DFT results

PBEsol predicts that the band of the rock of CH3 bonded to C (mixed with the rock of CH2 bonded to C and N; the 3rd highest in wavenumber of 3 such; 2 modes per cell) at the reacting site after the step N-H* + Hf(NEtMe)4 → N-Hf(NEtMe)3* + HNEtMe on (10-10) face of AlN whose topmost Al atoms each carry one NH2 and whose topmost N atoms each carry one H (0.9 nm² cell) (remark: the product may have lower forms) has an ω_harm (intensity-weighted mean) of 753 1/cm.